First-principles data

[HSE06 on r2SCAN geometries] InGaZnO₄ (amorphous), Zn atom (bonded to 5 O; 3.62 Å from the defect) at an O vacancy holding two H (charge 0; as two H on metals; the missing O was bonded to 3 In and 1 Ga; nearest metals Ga at 1.7 Å, In at 2.1 Å, In at 2.3 Å, In at 2.6 Å and Zn at 3.4 Å) (remark: such values missed their lab check; a learned potential made the glass): quadrupole coupling C_Q of ⁶⁷Zn = 31.9 MHz